DFT results

Task: estimate the r2SCAN result for Ag$_{12}$AuSn$_3$ (No. 38).
Answer: mean density of states in a window of roughly ±0.4 eV centred on E$_F$ 0.276 states/eV per atom

Task: estimate the HISS result for Ge$_\text{Si}$ (5-fold site) in Mg$_5$Si$_3$ (No. 69) (1/12 substitution).
Answer: mean density of states in a window of roughly ±0.4 eV centred on E$_F$ 0.216 states/eV per atom

Task: estimate the LDA result for Cd3Sn4HgTe8 (C2/m).
Answer: mean density of states in a window of roughly ±0.4 eV centred on E$_F$ 0.327 states/eV per atom

Task: estimate the r2SCAN+D3(BJ)-ATM result for Hf3Ta2NbC6 (P-1).
Answer: mean density of states in a window of roughly ±0.4 eV centred on E$_F$ 0.262 states/eV per atom

Q: What does r2SCAN+SOC give for Rh substituting for Ta in rock-salt TaC (Fm-3m) (1 in 16)?
A: The mean density of states in a window of roughly ±0.4 eV centred on E$_F$ is 0.341 states/eV per atom.

Task: estimate the HSE06 result for V$_\text{Ti}^{×}$ in B$_4$NbTi$_2$ (No. 71) (35-atom supercell).
Answer: mean density of states in a window of roughly ±0.4 eV centred on E$_F$ 0.254 states/eV per atom

Task: estimate the HISS result for Mn$_\text{Ir}$ (next to 1 Co and 6 La) in AuCoIr$_2$La$_6$ (No. 146) (1/6 substitution).
Answer: mean density of states in a window of roughly ±0.4 eV centred on E$_F$ 0.690 states/eV per atom, spin polarization around the Fermi energy -7.63 %, total magnetic moment per cell 2.644 Bohr magnetons and largest single-site spin moment (m$_{max}$) 4.364 Bohr magnetons

Q: What does PBEsol give for W$_\text{Hf}$ (site 3 of 3) in Hf$_3$Mo$_2$N$_6$Nb (No. 146) (1/12 substitution)?
A: The mean density of states in a window of roughly ±0.4 eV centred on E$_F$ is 0.263 states/eV per atom.

Task: estimate the r2SCAN+SOC result for Pb substituting for Si (3-fold site) in Sc3Cu4Si4 (C2/m) (1 in 12).
Answer: mean density of states in a window of roughly ±0.4 eV centred on E$_F$ 0.241 states/eV per atom

Task: estimate the rev-vdW-DF2 result for a neutral Pt-on-Rh antisite in Y5Rh2Pt (Fmmm) (32-atom cell).
Answer: mean density of states in a window of roughly ±0.4 eV centred on E$_F$ 0.856 states/eV per atom

Task: estimate the HSEsol result for CdPd$_3$PtZn (No. 139).
Answer: mean density of states in a window of roughly ±0.4 eV centred on E$_F$ 0.405 states/eV per atom

Task: estimate the HSE06 result for Ce$_\text{Nb}$ (4-fold site) in tetragonal N$_3$Nb$_4$ (5% Ce-doped).
Answer: mean density of states in a window of roughly ±0.4 eV centred on E$_F$ 0.349 states/eV per atom

Task: estimate the vdW-DF2 result for Ru substituting for Fe in V2MoFe (Fm-3m) (1 in 8).
Answer: mean density of states in a window of roughly ±0.4 eV centred on E$_F$ 0.849 states/eV per atom

Task: estimate the r2SCAN+D4 result for a neutral As interstitial in Ga2AlN2As (Pm) (24-atom cell).
Answer: mean density of states in a window of roughly ±0.4 eV centred on E$_F$ 0.112 states/eV per atom

Task: estimate the PBEsol result for Ti$_\text{Mg}^{×}$ (site 2 of 3) in Mg$_3$Rh$_4$Ti (No. 123) (32-atom supercell).
Answer: mean density of states in a window of roughly ±0.4 eV centred on E$_F$ 0.355 states/eV per atom

Task: estimate the rev-vdW-DF2 result for V$_\text{Co}^{×}$ in a sheet of CoPtSe$_4$ (36-atom supercell).
Answer: mean density of states in a window of roughly ±0.4 eV centred on E$_F$ 0.566 states/eV per atom

Task: estimate the r2SCAN result for InMgRh$_2$ (No. 225).
Answer: mean density of states in a window of roughly ±0.4 eV centred on E$_F$ 0.331 states/eV per atom

Task: estimate the WC result for Co$_3$GaHf$_3$ (No. 63).
Answer: mean density of states in a window of roughly ±0.4 eV centred on E$_F$ 0.824 states/eV per atom

Q: What does LDA give for Ta3B2 (P4/mbm)?
A: The mean density of states in a window of roughly ±0.4 eV centred on E$_F$ is 0.294 states/eV per atom.

Task: estimate the vdW-DF3-opt1 result for Zr$_\text{Ti}$ (site 2 of 2) in N$_2$PSnTi$_4$ (No. 187) (1/16 substitution).
Answer: mean density of states in a window of roughly ±0.4 eV centred on E$_F$ 0.517 states/eV per atom

Task: estimate the HSE06 result for Ga$_\text{Zn}$ (site 3 of 3) in SrZn$_{11}$ (No. 141) (1/22 substitution).
Answer: mean density of states in a window of roughly ±0.4 eV centred on E$_F$ 0.189 states/eV per atom

Q: What does HSE06 give for PtRh$_2$ (No. 164)?
A: The mean density of states in a window of roughly ±0.4 eV centred on E$_F$ is 1.066 states/eV per atom.

Q: What does r2SCAN give for Pt$_\text{Ga}^{×}$ in BaGa$_2$Pt$_2$ (No. 139) (25-atom supercell)?
A: The mean density of states in a window of roughly ±0.4 eV centred on E$_F$ is 0.493 states/eV per atom.

Q: What does rev-vdW-DF2 give for C$_2$Hf$_3$ (No. 12)?
A: The mean density of states in a window of roughly ±0.4 eV centred on E$_F$ is 0.473 states/eV per atom.

Task: estimate the LDA result for Cu8Sb (I4/mmm).
Answer: mean density of states in a window of roughly ±0.4 eV centred on E$_F$ 0.288 states/eV per atom

Task: estimate the mBEEF result for Al$_{10}$Hg$_2$NbTaTi$_2$ (No. 99) (pair in the middle configuration).
Answer: mean density of states in a window of roughly ±0.4 eV centred on E$_F$ 0.526 states/eV per atom

Task: estimate the LAK result for Al$_3$Ni$_2$PdZr$_3$ (No. 189).
Answer: mean density of states in a window of roughly ±0.4 eV centred on E$_F$ 0.474 states/eV per atom

Q: What does HISS give for TiNbMoCo (F-43m)?
A: The mean density of states in a window of roughly ±0.4 eV centred on E$_F$ is 0.294 states/eV per atom.

Q: What does r2SCAN+SOC give for Sc$_\text{Nb}$ in A15 Nb$_3$Te (1/24 substitution)?
A: The mean density of states in a window of roughly ±0.4 eV centred on E$_F$ is 0.483 states/eV per atom.

Q: What does AM05 give for W$_\text{In}$ in L12 InPt$_3$ (1/8 substitution)?
A: The mean density of states in a window of roughly ±0.4 eV centred on E$_F$ is 0.580 states/eV per atom.

Q: What does r2SCAN give for Y substituting for Np in NpTe (Fm-3m) (1 in 16)?
A: The mean density of states in a window of roughly ±0.4 eV centred on E$_F$ is 0.954 states/eV per atom, the spin polarization around the Fermi energy is 54.20 %, the total magnetic moment per cell is 65.97 Bohr magnetons and the largest single-site spin moment (m$_{max}$) is 4.188 Bohr magnetons.

Q: What does TM give for Fe$_2$Ir$_2$Pt$_3$Rh$_2$ (No. 8) (remark: not the ground state)?
A: The mean density of states in a window of roughly ±0.4 eV centred on E$_F$ is 1.096 states/eV per atom, the spin polarization around the Fermi energy is 3.68 % and the largest single-site spin moment (m$_{max}$) is 2.933 Bohr magnetons.